Simulation summary

At the r2SCAN meta-GGA level, a Ca substitutional on Ga next to a S substitutional on N in GaN (charge 0, C3v symmetry, local vibrational mode: the highest of 2, 2-fold degenerate, in a phonon gap) shows a fraction of the mode's kinetic energy localized on the defect's S atom of 0.69, a kinetic energy fraction of the mode localized on a Ca neighbor at 2.52 Å from the defect S of 0.12, a squared amplitude of the normalised mass-weighted eigenvector on a Ga atom 2.22 Å from the defect S, larger of 2 such values of 0.08 and a kinetic energy fraction of the mode localized on the smaller contributor of the 2 Ga neighbors at 2.22 Å from the defect S of 0.08.
According to r2SCAN meta-GGA, C on Si's site next to Si on C's site in 4H-SiC (space group P63mc) (4H polytype, charge +1, Cs symmetry, local vibrational mode: the 2nd highest of 5, mostly of atoms other than the defect's C and Si, in a phonon gap) (remark: less sure, as it changed much in a smaller cell) has a proportion of the vibrational mode's kinetic energy localised on one carbon atom 1.65 Å from the defect's carbon of 0.43, a proportion of the vibrational mode's kinetic energy localised on one carbon atom 1.66 Å from the defect's carbon of 0.07, a proportion of the vibrational mode's kinetic energy localised on one carbon atom 1.67 Å from the defect's carbon of 0.07 and a fraction of the mode's kinetic energy localized on the defect's C atom of 0.06.
At the r2SCAN meta-GGA level, a Be substitutional on Ga next to a Ga vacancy in GaAs (charge -1, Cs symmetry, local vibrational mode: the 3rd highest of 3) (remark: the ground state's spin is unsure) shows a fraction of the mode's kinetic energy localized on the defect's Be atom of 0.93, a mode kinetic energy fraction on As at 2.31 Å from the defect's Be of 0.04, a mode kinetic energy fraction on As at 2.29 Å from the defect's Be of 0.02 and an angle between ⟨110⟩ and the displacement of the defect Be atom of 13 °.
According to r2SCAN meta-GGA, a C substitutional on O next to a Si substitutional on Hf in polar orthorhombic HfO2 (space group No. 29) (charge -2, at a 4-fold site of O, C1 symmetry, local vibrational mode: the 2nd highest of 2) (remark: may lie within the host's longitudinal optical band) has a mode kinetic energy fraction on O at 1.69 Å from the defect's Si of 0.56, a fraction of the mode's kinetic energy localized on the defect's Si atom of 0.15 and a fraction of the mode's kinetic energy localized on the defect's C atom of 0.04.